First-principles data

ordered SnS0.5Se0.5 (C2/m) by DFT (r2SCAN) → mean Sn–neighbor distance (6 nearest neighbors) 2.958 angstrom
Pb1 S1 Se2 Sn3 Te1 (Pmm2) by DFT (r2SCAN) → mean Sn–neighbor distance (6 nearest neighbors) 3.067 angstrom
Ge3 Se6 Sn2 (C2) by DFT (r2SCAN) → mean Sn–neighbor distance (6 nearest neighbors) 2.848 angstrom, mean Ge–neighbor distance (6 nearest neighbors) 2.846 angstrom
Se6 Sn5 (C2/m) by DFT (r2SCAN) → mean Sn–neighbor distance (6 nearest neighbors) 2.929 angstrom
Sn3Pb2S2Se3 (Imm2) by DFT (r2SCAN) → mean Sn–neighbor distance (6 nearest neighbors) 3.014 angstrom
S8 Sn1 Ti2 Zr1 (Cm) by rVV10 → mean Sn–neighbor distance (6 nearest neighbors) 2.595 angstrom, mean Zr–neighbor distance (6 nearest neighbors) 2.577 angstrom
S8 Sn2 Ti1 W1 (C2/m) by DFT (r2SCAN) → mean Sn–neighbor distance (6 nearest neighbors) 2.600 angstrom